Calculations on Ga1 Sb2 Y1 [C222₁] with r2SCAN yield a V/N of 25.4 A^3/atom.

With PET-OMAD-S (machine-learned potential), we obtain for Ag10 K1 Y1 [P6/mmm] (uniaxial strain ∥ [1-100]: +1.6%) a V/N of 20.3 A^3/atom.

Calculations on Ag1 Al4 Co2 Ni1 [Pmmm] (uniaxial strain ∥ [100]: -1%) with PET-OMat-S (machine-learned potential) yield a V/N of 12.9 A^3/atom.

With SevenNet-l3i5 (machine-learned potential), we obtain for Au1 In1 Se1 Te1 [P3m1] (pressurized to 4 GPa) a V/N of 29.4 A^3/atom.